Calculated properties

| Formula | Space group | Case | Method | Remark | ΔE_f [eV/atom] | measured |
|---|---|---|---|---|---|---|
| monoclinic Ba5BiPO2 | Cm | - | MACE-MPA-0 (machine-learned potential) | - | -1.64 | - |
| tetragonal Mg2Hf2Zr | I4/mmm | - | DFT (PBEsol) | - | 0.03 | - |
| tetragonal Y2Pt5P2 | P4/mmm | - | r2SCAN+rVV10 | - | -1.08 | - |
| monoclinic C4H6N2S3 | P21/c | - | r2SCAN+D3(BJ) | doubtful: the cell isn't fully relaxed | -0.03 | - |
| A15 Nb3Ir | - | - | DFT (PBEsol) | - | -0.44 | - |
| tetragonal Rb2TaSBr5 | I4mm | - | r2SCAN meta-GGA | - | -1.63 | - |
| monoclinic VWO5 | Cm | - | DFT (PBEsol) | - | -2.26 | - |
| monoclinic Pb3S2Te | C2/m | C2/m-ordered | DFT-LDA | doubtful: it includes the strain energy of another functional's geometry | -0.48 | - |
| tetragonal CrRhPtPd | P4mm | - | DFT (PBEsol) | - | -0.16 | - |
| Y4AlBi5 | I4/m | - | BEEF-vdW | doubtful: it includes the strain energy of another functional's geometry | -0.53 | - |
| tetragonal Cd5OSe4 | I-4m2 | - | DFT-LDA | - | -0.63 | - |
| tetragonal In5GaP2As4 | P4mm | - | MS0 | doubtful: it includes the strain energy of another functional's geometry | 0.03 | - |
| orthorhombic MoVSi | Pnma | - | HSE06 hybrid DFT | doubtful: it includes the strain energy of another functional's geometry | -0.50 | - |
| hexagonal LaZnSi | P-6m2 | - | MACE-MPA-0 (machine-learned potential) | - | -0.66 | - |
| hexagonal Au5Zn | P-62m | - | r2SCAN+D4 | doubtful: it includes the strain energy of another functional's geometry | -0.08 | - |
| trigonal Cd2Al2S4Se | P-3m1 | - | rev-vdW-DF2 | - | -0.88 | - |
| rhombohedral CoAl (cobalt monoaluminide) | R-3m | - | PET-OMat-S (machine-learned potential) | - | -0.26 | CoAl (Pm-3m): formation enthalpy -110 kJ/mol |
| orthorhombic Sr2CaMgCl8 | Cmmm | - | MACE-MPA-0 (machine-learned potential) | - | -2.40 | - |
| hexagonal Zr4NiGaN2 | P-6m2 | - | r2SCAN meta-GGA | - | -1.15 | - |
| orthorhombic MnCo4Al2Cd | Pmmm | - | AM05 | doubtful: it includes the strain energy of another functional's geometry | -0.15 | - |
| La2MnO4 | I4/mmm | - | DFT (PBEsol) | - | -2.85 | - |
| trigonal VSn2PtTe8 | P3m1 | - | vdW-DF2 | doubtful: it includes the strain energy of another functional's geometry | -0.05 | - |
| monoclinic Sc4ZrSe | C2/c | - | DFT-LDA | doubtful: it includes the strain energy of another functional's geometry | -0.41 | - |
| triclinic C8H6N2O2Te4 | P-1 | - | r2SCAN+D3(BJ) | - | 0.00 | - |
| TiPtNiMg | F-43m | - | BEEF-vdW | - | -0.60 | - |
| orthorhombic Ni6Al5Ge | Cmmm | - | PET-OMat-S (machine-learned potential) | - | -0.56 | - |
| tetragonal MoRuCo2 | I4/mmm | - | SevenNet-0 (machine-learned potential) | doubtful: it relaxed to a cell whose proportions differ from the given one's by over 8% | -0.09 | - |
| monoclinic RuPt4Ni3Si4 | Pm | - | BEEF-vdW | doubtful: it includes the strain energy of another functional's geometry | -0.58 | - |
| tetragonal ordered Cd0.8Hg0.2Se0.2Te0.8 | I4mm | - | r2SCAN meta-GGA | - | -0.36 | - |
| trigonal CsGeBiBr6 | P312 | - | DFT (PBEsol) | - | -1.08 | - |
| rhombohedral Sc4AgZn2In | R-3m | - | SOGGA | - | -0.37 | - |
| monoclinic Sr3Cd2SnGe | C2/m | - | DFT (PBEsol) | doubtful: it relaxed to a cell whose proportions differ from the given one's by over 8% | -0.49 | - |